Calculated properties

skutterudite ThPt4Ge12 | r²SCAN | electrons per atom (filled shells, Th 6d): 2.5 | band centre from the Fermi level (filled shells, Th 6d): -3.02 eV | electrons per atom (filled shells, Th 5f): 0.6 | band centre from the Fermi level (filled shells, Th 5f): -1.27 eV | electrons per atom (filled shells, Pt 5d): 8.9 | band centre from the Fermi level (filled shells, Pt 5d): -3.92 eV
Ba3Fe2Ta6O21 (C2/c) | r²SCAN+U | electrons per atom (filled shells, O 2p): 5.0 | band centre from the valence band top (filled shells, O 2p): -2.46 eV
Ba2Au3Al (Pmm2) | r²SCAN | electrons per atom (filled shells, Ba 5p): 6.0 | band centre from the Fermi level (filled shells, Ba 5p): -13.92 eV | electrons per atom (filled shells, Au 5d): 9.8 | band centre from the Fermi level (filled shells, Au 5d): -4.70 eV | electrons per atom (filled shells, Al 3p): 2.6 | band centre from the Fermi level (filled shells, Al 3p): -2.32 eV
Cs3HgSn4 (Pmmn) | r²SCAN | electrons per atom (filled shells, Sn 5p): 2.9 | band centre from the Fermi level (filled shells, Sn 5p): -2.52 eV
Gd3MgPdCd2Ga2 (Amm2) | r²SCAN | electrons per atom (filled shells, Cd 4d): 9.9 | band centre from the Fermi level (filled shells, Cd 4d): -8.92 eV | electrons per atom (filled shells, Ga 4s): 1.3 | band centre from the Fermi level (filled shells, Ga 4s): -6.03 eV | electrons per atom (filled shells, Ga 4p): 2.8 | band centre from the Fermi level (filled shells, Ga 4p): -1.57 eV
CaCu2Zn4 (I4/mmm) | r²SCAN | electrons per atom (filled shells, Cu 3d): 9.8 | band centre from the Fermi level (filled shells, Cu 3d): -3.03 eV | electrons per atom (filled shells, Zn 3d): 10 | band centre from the Fermi level (filled shells, Zn 3d): -7.53 eV
NbRh3 (Pm-3m) | r²SCAN | electrons per atom (filled shells, Nb 4d): 4.0 | band centre from the Fermi level (filled shells, Nb 4d): -3.27 eV | electrons per atom (filled shells, Rh 4d): 8.2 | band centre from the Fermi level (filled shells, Rh 4d): -3.06 eV
C20H15AuN2Sn (C2/c) | r²SCAN+rVV10 | electrons per atom (filled shells, N 2p): 3.7 | band centre from the valence band top (filled shells, N 2p): -3.48 eV | electrons per atom (filled shells, H 1s): 0.7 | band centre from the valence band top (filled shells, H 1s): -5.13 eV | electrons per atom (filled shells, Au 5d): 9.5 | band centre from the valence band top (filled shells, Au 5d): -2.21 eV
CaPb5Te6 (C2/m) | r²SCAN+rVV10 | electrons per atom (filled shells, Pb 6s): 1.9 | band centre from the valence band top (filled shells, Pb 6s): -7.46 eV | electrons per atom (filled shells, Pb 6p): 1.8 | electrons per atom (filled shells, Te 5s): 1.8 | band centre from the valence band top (filled shells, Te 5s): -10.54 eV | electrons per atom (filled shells, Te 5p): 4.6
FrGdTe2 (R-3m) | r²SCAN+rVV10 | electrons per atom (filled shells, Gd 5d): 1.8 | electrons per atom (filled shells, Gd 4f): 7.1 | band centre from the valence band top (filled shells, Gd 4f): -5.06 eV | electrons per atom (filled shells, Te 5s): 1.7 | band centre from the valence band top (filled shells, Te 5s): -10.06 eV | electrons per atom (filled shells, Te 5p): 4.8
RbFeOsP2 (I-4m2) | r²SCAN | electrons per atom (filled shells, Rb 4p): 6.0 | band centre from the Fermi level (filled shells, Rb 4p): -11.95 eV | electrons per atom (filled shells, Fe 3d): 6.8 | band centre from the Fermi level (filled shells, Fe 3d): -2.31 eV | electrons per atom (filled shells, Os 5d): 7.1 | band centre from the Fermi level (filled shells, Os 5d): -3.31 eV
La2Cu2O2TeSe (P4mm) | r²SCAN | electrons per atom (filled shells, La 5d): 1.3 | band centre from the valence band top (filled shells, La 5d): -4.23 eV | electrons per atom (filled shells, La 4f): 0.2 | band centre from the valence band top (filled shells, La 4f): -3.24 eV | electrons per atom (filled shells, Cu 3d): 9.8 | band centre from the valence band top (filled shells, Cu 3d): -2.33 eV
Ni2RuCu (P4/mmm) | r²SCAN | electrons per atom (filled shells, Ni 3d): 8.8 | band centre from the Fermi level (filled shells, Ni 3d): -2.04 eV | electrons per atom (filled shells, Ru 4d): 7.3 | band centre from the Fermi level (filled shells, Ru 4d): -3.42 eV | electrons per atom (filled shells, Cu 3d): 9.8 | band centre from the Fermi level (filled shells, Cu 3d): -2.84 eV
AuAlS2 (Cc) | r²SCAN | electrons per atom (filled shells, Au 5d): 9.6 | band centre from the valence band top (filled shells, Au 5d): -3.49 eV | electrons per atom (filled shells, Al 3p): 1.6 | electrons per atom (filled shells, S 3p): 4.7 | band centre from the valence band top (filled shells, S 3p): -3.63 eV
Ba2Zn3In5 (Ibam) | r²SCAN | electrons per atom (filled shells, Ba 5p): 6.0 | band centre from the Fermi level (filled shells, Ba 5p): -13.70 eV | electrons per atom (filled shells, Zn 3d): 10 | band centre from the Fermi level (filled shells, Zn 3d): -7.37 eV | electrons per atom (filled shells, In 5s): 1.4 | band centre from the Fermi level (filled shells, In 5s): -5.39 eV
La5Si2As (I4/mcm) | r²SCAN | electrons per atom (filled shells, As 4s): 1.5 | band centre from the Fermi level (filled shells, As 4s): -10.74 eV | electrons per atom (filled shells, As 4p): 3.8 | band centre from the Fermi level (filled shells, As 4p): -2.87 eV
C20H20Cl2N2O4 (P-1) | r²SCAN+rVV10 | electrons per atom (filled shells, N 2p): 3.2 | band centre from the valence band top (filled shells, N 2p): -7.05 eV | electrons per atom (filled shells, Cl 3p): 5.1 | band centre from the valence band top (filled shells, Cl 3p): -3.77 eV
VNiRuPt (Pmmm) | r²SCAN | electrons per atom (filled shells, V 3d): 3.8 | band centre from the Fermi level (filled shells, V 3d): -2.56 eV | electrons per atom (filled shells, Ni 3d): 8.7 | band centre from the Fermi level (filled shells, Ni 3d): -2.23 eV | electrons per atom (filled shells, Ru 4d): 7.4 | band centre from the Fermi level (filled shells, Ru 4d): -2.95 eV
Ruddlesden-Popper Sr3Fe2O6 (I4/mmm) | r²SCAN+U | electrons per atom (filled shells, Fe 3d): 5.7 | band centre from the valence band top (filled shells, Fe 3d): -5.27 eV | electrons per atom (filled shells, O 2p): 5.3 | band centre from the valence band top (filled shells, O 2p): -2.20 eV
La3RhPd2InSn2 (Amm2) | r²SCAN | electrons per atom (filled shells, Pd 4d): 9.2 | band centre from the Fermi level (filled shells, Pd 4d): -3.27 eV | electrons per atom (filled shells, In 5s): 1.2 | band centre from the Fermi level (filled shells, In 5s): -5.40 eV | electrons per atom (filled shells, In 5p): 2.0 | band centre from the Fermi level (filled shells, In 5p): -2.06 eV
V5Ir4Pd (P4/mmm) | r²SCAN | electrons per atom (filled shells, V 3d): 3.9 | band centre from the Fermi level (filled shells, V 3d): -2.02 eV | electrons per atom (filled shells, Ir 5d): 7.9 | band centre from the Fermi level (filled shells, Ir 5d): -3.58 eV | electrons per atom (filled shells, Pd 4d): 9.2 | band centre from the Fermi level (filled shells, Pd 4d): -3.82 eV
EuGa2Se2S2 (Cccm) | r²SCAN+rVV10 | electrons per atom (filled shells, Eu 5d): 1.2 | electrons per atom (filled shells, Eu 4f): 7.0 | band centre from the valence band top (filled shells, Eu 4f): -0.06 eV | electrons per atom (filled shells, Ga 4s): 1.0 | band centre from the valence band top (filled shells, Ga 4s): -8.90 eV | electrons per atom (filled shells, Ga 4p): 1.6
AgRhPuO6 (C2/c) | r²SCAN | electrons per atom (filled shells, Pu 5f): 4.8 | band centre from the Fermi level (filled shells, Pu 5f): -2.67 eV | electrons per atom (filled shells, O 2p): 4.6 | band centre from the Fermi level (filled shells, O 2p): -4.01 eV
BaPt3Al5 (Cmcm) | r²SCAN | electrons per atom (filled shells, Ba 5p): 6.0 | band centre from the Fermi level (filled shells, Ba 5p): -13.34 eV | electrons per atom (filled shells, Pt 5d): 9.1 | band centre from the Fermi level (filled shells, Pt 5d): -4.02 eV | electrons per atom (filled shells, Al 3p): 2.2 | band centre from the Fermi level (filled shells, Al 3p): -3.80 eV
HfZr2Ni3PdAs4 (Pm) | r²SCAN | electrons per atom (filled shells, Pd 4d): 9.1 | band centre from the Fermi level (filled shells, Pd 4d): -4.17 eV | electrons per atom (filled shells, As 4s): 1.5 | band centre from the Fermi level (filled shells, As 4s): -12.19 eV | electrons per atom (filled shells, As 4p): 3.8 | band centre from the Fermi level (filled shells, As 4p): -4.34 eV
Nd3Co3Ga (Cmcm) | r²SCAN | electrons per atom (filled shells, Nd 5d): 2.3 | band centre from the Fermi level (filled shells, Nd 5d): -1.88 eV | electrons per atom (filled shells, Co 3d): 7.8 | band centre from the Fermi level (filled shells, Co 3d): -2.15 eV | electrons per atom (filled shells, Ga 4s): 1.2 | band centre from the Fermi level (filled shells, Ga 4s): -6.81 eV
Ca3IrIn3Ge2 (P-62m) | r²SCAN | electrons per atom (filled shells, Ge 4s): 1.5 | band centre from the Fermi level (filled shells, Ge 4s): -8.07 eV | electrons per atom (filled shells, Ge 4p): 3.6 | band centre from the Fermi level (filled shells, Ge 4p): -1.89 eV
Y2ScGaN (P4/mmm) | r²SCAN | electrons per atom (filled shells, Y 4d): 1.9 | band centre from the Fermi level (filled shells, Y 4d): -2.48 eV | electrons per atom (filled shells, Sc 3d): 1.6 | band centre from the Fermi level (filled shells, Sc 3d): -2.17 eV | electrons per atom (filled shells, Ga 4s): 1.2 | band centre from the Fermi level (filled shells, Ga 4s): -6.48 eV
C14H26CoO20S2 (P-1) | r²SCAN+U+rVV10 | electrons per atom (filled shells, Co 3d): 7.2 | band centre from the valence band top (filled shells, Co 3d): -2.18 eV | electrons per atom (filled shells, H 1s): 0.4 | band centre from the valence band top (filled shells, H 1s): -7.19 eV | electrons per atom (filled shells, C 2p): 2.7 | band centre from the valence band top (filled shells, C 2p): -5.30 eV
Ti3MnRu4 (P4/mmm) | r²SCAN | electrons per atom (filled shells, Ti 3d): 2.8 | band centre from the Fermi level (filled shells, Ti 3d): -2.50 eV | electrons per atom (filled shells, Mn 3d): 5.5 | band centre from the Fermi level (filled shells, Mn 3d): -2.78 eV | electrons per atom (filled shells, Ru 4d): 7.4 | band centre from the Fermi level (filled shells, Ru 4d): -2.64 eV
C18H12Dy2O14 (P-1) | r²SCAN+rVV10 | electrons per atom (filled shells, O 2p): 4.7 | band centre from the valence band top (filled shells, O 2p): -3.32 eV
CuZnAl (Imm2) | r²SCAN | electrons per atom (filled shells, Cu 3d): 9.7 | band centre from the Fermi level (filled shells, Cu 3d): -3.97 eV | electrons per atom (filled shells, Zn 3d): 9.9 | band centre from the Fermi level (filled shells, Zn 3d): -8.19 eV | electrons per atom (filled shells, Al 3p): 2.9 | band centre from the Fermi level (filled shells, Al 3p): -4.48 eV